Simulation summary

When the band of the bend of OH bonded to Si (mixed with the Si-O stretch of OH bonded to Si; motion of the slab's own bonds; 2 modes per cell) at the reacting site before the step O-H* + SiMe3(OEt) → O-SiMe2(OEt)* + CH4 on (101) surface of α-cristobalite SiO₂ with 4.9 Q³ silanols/nm² (simulation cell of 1.6 nm²) is calculated with r2SCAN+rVV10, the band composition (share of the assigned motion) is 59 %.